Computed values

Within r2SCAN with the gap of HSE06, with independent particles, monoclinic Li2TiO3 is found to have a k (film, λ = 633 nm) of 0.00 and a Re(ñ) of the film at 633 nm of 2.10.
Within r2SCAN with the gap of HSE06, with independent particles, monoclinic Ti(SeO3)2 (P2_1/c, No. 14) is found to have a k (film, λ = 633 nm) of 0.00 and a Re(ñ) of the film at 633 nm of 2.09.